Task: estimate the r²SCAN0 result for In8Sc7LaF48 (R-3).
Answer: calculated band gap 8.97 eV

Q: What does r2SCAN give for Sc7O6N2 (Fm-3m)?
A: The calculated band gap is 0.00 eV.

Q: What does r2SCAN give for Ti7MnO16 (Pmm2)?
A: The calculated band gap is 1.49 eV.

Task: estimate the G0W0 with spin-orbit coupling result for Bi5As11O23 (P1).
Answer: calculated band gap 3.61 eV

Q: What does HSE06 give for HgBaS2 (Pmc21)?
A: The calculated band gap is 1.97 eV.

Q: What does HSE06 give for WLu6O12 (R-3)?
A: The calculated band gap is 4.34 eV.

Q: What does DD-r²SCANH with spin-orbit coupling give for Ag4PbMg7Ga4Se16 (P-4)?
A: The calculated band gap is 1.81 eV.

Task: estimate the r2SCAN result for Pt7RhTa4 (C2).
Answer: calculated band gap 0.00 eV

Q: What does r²SCAN+rVV10 give for W3Te3Se (R-3) (remark: without spin-orbit coupling)?
A: The calculated band gap is 0.00 eV.

Q: What does r2SCAN give for Pb2Ca7Ge7F48 (P1)?
A: The calculated band gap is 3.85 eV.

Task: estimate the optB86b-vdW result for Sc6TaTe7I7 (R32).
Answer: calculated band gap 0.00 eV

Q: What does r²SCAN+rVV10 give for Ag2Pt2Ni3 (R-3m)?
A: The calculated band gap is 0.00 eV.

Q: What does r2SCAN give for Ta4Sn5O15 (P-3m1)?
A: The calculated band gap is 2.35 eV.

Task: estimate the r²SCAN+rVV10 result for UB6O12 (R-3).
Answer: calculated band gap 2.25 eV

Q: What does r2SCAN give for GaRu2Sc3Ge2 (Cmcm)?
A: The calculated band gap is 0.00 eV.

Q: What does r²SCAN+U give for NiRbO2 (C2/m)?
A: The calculated band gap is 1.97 eV.

Q: What does G0W0 with spin-orbit coupling give for Sc4Hf3S12 (C2/m)?
A: The calculated band gap is 2.47 eV.

Task: estimate the an optimally tuned hybrid with spin-orbit coupling result for NbKO2 (P-6m2).
Answer: calculated band gap 1.80 eV

Task: estimate the HSE06 result for Sn2GeO6 (P42/mnm).
Answer: calculated band gap 3.03 eV

Task: estimate the r²SCAN+rVV10 result for VAgRb2Te2Se2 (Fdd2).
Answer: calculated band gap 0.82 eV

Task: estimate the HSE06 result for Ge2TeSe3 (C2).
Answer: calculated band gap 1.74 eV

Task: estimate the HSE06 result for ScTlO2 (R-3m).
Answer: calculated band gap 1.46 eV

Q: What does HSE06 give for α-Na3PO4 (P-421c)?
A: The calculated band gap is 6.18 eV.

Q: What does PBEsol give for NbHf6N8 (Fm-3m)?
A: The calculated band gap is 0.00 eV.

Task: estimate the r²SCAN+rVV10 result for K4H3N7O21 (R3) (no spin).
Answer: calculated band gap 2.88 eV

Task: estimate the HSE06 result for Bi3SbS6 (P21/m).
Answer: calculated band gap 1.53 eV

Q: What does HSE06 give for ZnGeMoO6 (Pbcn)?
A: The calculated band gap is 3.78 eV.

Task: estimate the r2SCAN result for Sn3Cd6Ni17 (P-3).
Answer: calculated band gap 0.00 eV

Q: What does r²SCAN+U give for Cu2ScO4 (C2/c)?
A: The calculated band gap is 0.83 eV.

Q: What does HSE06 give for Cd8Hg23GdPS31 (Cm)?
A: The calculated band gap is 0.94 eV.

Q: What does r²SCANh give for Ca16La7BeSb8O48 (P1)?
A: The calculated band gap is 1.52 eV.

Q: What does HSE06 give for InTlZn7Ge7As16 (P1)?
A: The calculated band gap is 0.71 eV.